Simulation summary

DFT-LDA gives Mg2In7 (P-31m) (remark: doubtful: it includes the strain energy of another functional's geometry) an E_f of -0.05 eV atom⁻¹.
MS-PBEl predicts that the (110) SnTe3 surface (P4/mmm) (film 9.4 angstroms in thickness) (remark: doubtful: it includes the strain energy of another functional's geometry) has a specific surface energy of 0.13 J/m².